Simulation summary

Q: What does r2SCAN meta-GGA give for rubidium hexafluorogermanate in P-3m1?
A: The shear modulus is 15.4 GPa, the elastic modulus is 39.5 GPa, the Poisson's coefficient ν is 0.28, the mass density is 4.23 g/cm3, the bulk modulus is 29.7 GPa and the universal anisotropic index is 0.58.

Task: estimate the r²SCAN+rVV10 result for GdBr3·6H2O in P2/c.
Answer: average Bader volume per Gd atom 14.6 Å^3, average Bader volume per O atom 17.3 Å^3, average Bader volume per H atom 2.2 Å^3 and average Bader volume per Br atom 39.6 Å^3

Task: estimate the r2SCAN meta-GGA result for ordered Hf0.5Zr0.5Ge in Pmc21.
Answer: shear modulus 73.9 GPa, elastic modulus 188 GPa, Poisson's coefficient ν 0.27, mass density 9.33 g/cm3, bulk modulus 135 GPa and universal anisotropic index 0.78

Q: What does r2SCAN meta-GGA give for Ca3MgPd8 in R3m?
A: The shortest Pd–Pd distance is 2.66 Å, the dNN(Ca–Pd) is 3.07 Å and the dNN(Mg–Pd) is 3.07 Å.

Task: estimate the r2SCAN meta-GGA result for Mg2Pt4B in Cmmm (remark: elastically unstable).
Answer: second-order elastic constant C11 314 GPa, second-order elastic constant C12 160 GPa, second-order elastic constant C13 76.0 GPa, second-order elastic constant C22 237 GPa, second-order elastic constant C23 126 GPa and second-order elastic constant C33 292 GPa

Task: estimate the HSE06 hybrid DFT result for OsCl2F2 in Cmmm.
Answer: theoretical Eg (direct) 2.79 eV

Q: What does r²SCAN+U give for CaV5O7 in P21/m?
A: The second-order elastic constant C11 is 311 GPa, the second-order elastic constant C12 is 110 GPa, the second-order elastic constant C13 is 145 GPa, the second-order elastic constant C22 is 292 GPa, the second-order elastic constant C23 is 132 GPa and the second-order elastic constant C33 is 253 GPa.

Task: estimate the r2SCAN meta-GGA result for Ba2NiCuN in P4/mmm.
Answer: absorptive part ε2 of the interband dielectric function averaged from 800 to 2500 nm 17